When Fe$_2$CoPt$_2$Ir$_3$ (Pmm2) ((010) biaxial strain, ε = -3%) is calculated with PBEsol, the longest distance from Fe to its first shell of neighbours is 2.725 Å and the strain normal to the (010) plane is 3.112 %. We ran PBE on Pt$_6$ZnAl (P4/mmm) and found that its formation energy is -0.5 eV per atom. We ran PBE on Li2CdSnS4 (Pmn21) (+3% biaxial strain in the (010) plane) and found that its hole mass (harmonic mean over directions) is 0.662 m_e, its energy relative to the unstrained cell is 8.442 meV/atom and its mean in-plane stress, positive in tension is 1.979 GPa. We ran r2SCAN on ordered Hf$_{1.5}$Ti$_{1.5}$N$_2$ (R32) (P = 16 GPa) and found that its lattice constant a is 5.278 Å, its lattice constant c is 14.62 Å, its density is 10.38 g/cm³, its mean distance to the nearest neighbour is 2.104 Å, its shortest distance from Hf to its first shell of neighbours is 2.143 Å and its longest distance from Hf to its first shell of neighbours is 2.206 Å.